According to optB86b-vdW on r2SCAN geometries, Rh hopping between interstitial positions in Nb (Im-3m) (remark: the same calculation in r2SCAN missed its lab check) has a height of the highest saddle point above the substitutional configuration of the diffusing atom of 3.62 eV.

At the optB86b-vdW on r2SCAN geometries level, Pd hopping between interstitial positions in Ta (Im-3m) (remark: the same calculation in r2SCAN missed its lab check) shows a height of the highest saddle point above the substitutional configuration of the diffusing atom of 4.40 eV.

According to RPBE on r2SCAN geometries, Ag migration by the interstitial mechanism in W (Pm-3n) (remark: the same calculation in r2SCAN missed its lab check) has a height of the highest saddle point above the substitutional configuration of the diffusing atom of 7.44 eV.